{"formula": "hexagonal Zr5In3C", "sg": "P6_3/mcm, No. 193", "xc": "r2SCAN meta-GGA", "V/N [Å3/atom]": 20.5}
{"formula": "orthorhombic ZrFeCo", "sg": "Imma, No. 74", "xc": "r2SCAN meta-GGA", "V/N [Å3/atom]": 14.4}
{"formula": "orthorhombic Tm5Pt2Te2", "sg": "Cmcm, No. 63", "xc": "HSE06 hybrid DFT", "V/N [Å3/atom]": 25.5}
{"formula": "hexagonal LuZnSn", "sg": "P6_3mc, No. 186", "xc": "r2SCAN meta-GGA", "V/N [Å3/atom]": 21.2}